First-principles data

compound & space group & functional & ΔHf [eV/atom] \\
\hline
Zr3RhC & Cmcm, orthorhombic & r2SCAN & -0.8 \\